Calculated properties

We ran r2SCAN on HSE06 geometries on Be on Al's site next to C on N's site in wurtzite AlN (P63mc) (charge -1, spin 1/2, about C3v symmetry) and found that its total aluminum spin population is 0.06 electrons, its total beryllium spin population is 0.09 electrons, its total carbon spin population is 0.65 electrons and its total nitrogen spin population is 0.21 electrons.
We ran PBEsol on HSE06 geometries on the ($\mathrm{Al_{Si}}$ + $\mathrm{H_{i}}$) complex in zircon-type hafnium(IV) silicate (spin-1/2 center with charge +1 and roughly C1 symmetry) and found that its total aluminum spin population is 0.00 electrons, its total hydrogen spin population is 0.00 electrons, its total hafnium spin population is -0.03 electrons, its total oxygen spin population is 1.03 electrons and its total silicon spin population is -0.01 electrons.
We ran DD-PBE0 on HSE06 geometries on the ($\mathrm{Ge_{Al}}$ + $\mathrm{N_{O}}$) complex in sapphire (aluminum(III) oxide) (spin-1/2 center with charge -1 and roughly C1 symmetry) (remark: this charge is never the stable one) and found that its total aluminum spin population is 0.02 electrons, its total germanium spin population is 0.43 electrons, its total nitrogen spin population is 0.10 electrons and its total oxygen spin population is 0.45 electrons.
We ran HSE06 on the ($\mathrm{Al_{Y}}$ + $\mathrm{O_{i}}$) complex in cubic yttrium sesquioxide (Ia-3) (+1 charge state, spin-1/2, at the Y site with 6 O neighbors at an average distance of 2.28 Å, near-C1 symmetry) (remark: this charge is never the stable one) and found that its total aluminum spin population is 0.00 electrons, its total oxygen spin population is 1.03 electrons and its total yttrium spin population is -0.03 electrons.